Computed values

C interstitial at the 1/3⟨11-20⟩{1-100} edge dislocation in Co (P63/mmc, No. 194) (Burgers vector b = 1/3⟨11-20⟩, dislocation line ∥ [0001], glide plane (1-100), defect spacing along the line 8.2 Å) was studied in RPBE, where its dNN(C) at the dislocation core equals 1.86 Å, its Löwdin Q(C), core site equals -1.01 e, its local magnetic moment of C at the dislocation core (Hirshfeld partitioning) equals 0.08 μ_B, its lowest-energy site to core center distance equals 2.6 Å and its excess Voronoi volume of the lowest-energy site, evaluated in the undecorated dislocation core equals 8.2 %.